Simulation summary

Formula; Symmetry; System; Method; Magnetic moment of Na (at the transition state) [μB]; Relaxation volume (at the transition state) [Å³]; Shortest Na-Al distance (at the transition state) [Å]; Shortest Na-Ti distance (at the transition state) [Å]
Ti2AlC; P6_3/mmc, no. 194; diffusion of interstitial Na; r²SCAN; 0; 18.7; 2.56; 2.71